DFT results

formula  space group  theory  result
BiCuNpO6  P-31c  r2SCAN  sizes of spin moments (with spin-orbit coupling, Cu) 0.93 μB; sizes of spin moments (with spin-orbit coupling, Np) 1.01 μB; sizes of spin moments (with spin-orbit coupling, O) 0.18 μB
CrPdPt6  P4/mmm  r2SCAN  sizes of spin moments (with spin-orbit coupling, Cr) 3.02 μB
PaTiO4  P2/c  r2SCAN  sizes of spin moments (with spin-orbit coupling, Ti) 0.46 μB
SrScSn  P4/nmm  r2SCAN  sizes of spin moments (with spin-orbit coupling, Sc) 0.51 μB; net spin moment (with spin-orbit coupling) 1.00 μB per formula unit
FePd9Te2  P4/mmm  r2SCAN  sizes of spin moments (with spin-orbit coupling, Fe) 3.58 μB
Ra2Cu3O4Br2  I4/mmm  r2SCAN+U  sizes of spin moments (with spin-orbit coupling, Cu) 0.62 μB; net spin moment (with spin-orbit coupling) 1.00 μB per formula unit
MoSe6ICl6  P-1  r2SCAN+U+rVV10  sizes of spin moments (with spin-orbit coupling, Mo) 0.90 μB; net spin moment (with spin-orbit coupling) 1.00 μB per formula unit
BaSr2IrO6  P21/c  r2SCAN  sizes of spin moments (with spin-orbit coupling, Ir) 1.13 μB; sizes of spin moments (with spin-orbit coupling, O) 0.15 μB
FeICl5  C2/c  r2SCAN+U+rVV10  sizes of spin moments (with spin-orbit coupling, Fe) 3.85 μB; sizes of spin moments (with spin-orbit coupling, I) 0.30 μB; net spin moment (with spin-orbit coupling) 4.03 μB per formula unit
La3Th2UN6  C2/m  r2SCAN  sizes of spin moments (with spin-orbit coupling, U) 0.67 μB
LiAc2CoO6  I4/mmm  r2SCAN+U  sizes of spin moments (with spin-orbit coupling, Co) 1.66 μB
Tl2HgTcCl8  P-1  r2SCAN+rVV10  sizes of spin moments (with spin-orbit coupling, Tc) 2.01 μB